DFT results

| Compound | Case | Functional | Remark | Result |
|---|---|---|---|---|
| V_O near the a-Al2O3/β-Ga2O3(-201) interface | at a depth of 6.0 Å inside the β-Ga2O3, measured from interface 1 | HISS | one site in one model; the same calculation in HSE06 missed its lab check | E(+2/0) − EV(β-Ga2O3) 3.96 eV |
| V_O near the a-SiO2/β-Ga2O3(010) interface | site with 3 Ga nearest neighbours, 5.3 Å into β-Ga2O3 from interface 1 | r2SCAN meta-GGA | one site in one model; a metastable level in HSE06; the same calculation in HSE06 missed its lab check | E(+2/+1) − EV(β-Ga2O3) 2.24 eV; E(+1/0) − EV(β-Ga2O3) 1.71 eV |